Computed values

Q: What does rev-vdW-DF2 give for the reaction Co(acac)3(g) + 2 SiH4(g) → CoSi2(s) + 3 CH3CCH(g) + 6 CO(g) + 17/2 H2(g) (acac: acetylacetonate) (remark: this method missed its lab check, putting depositions too far uphill)?
A: The electronic reaction energy is 13.25 eV, the reaction free energy with each gas at 1 bar (200 °C) is 1.38 eV, the reaction free energy with each gas at 1 bar (300 °C) is -0.72 eV and the reaction free energy with each gas at 1 bar (400 °C) is -2.82 eV.

Q: What does r2SCAN+rVV10//rev-vdW-DF2 give for the reaction Mo(C6H6)2(g) + 2 SiH3N(CH3)2(g) → MoSi2(s) + C6H6(g) + 2 CH3NCH2(g) + 3 C2H2(g) + 4 H2(g) (remark: this method missed its lab check, putting depositions too far uphill)?
A: The electronic reaction energy is 7.43 eV, the reaction free energy with each gas at 1 bar (200 °C) is 1.96 eV, the reaction free energy with each gas at 1 bar (300 °C) is 0.97 eV and the reaction free energy with each gas at 1 bar (400 °C) is -0.02 eV.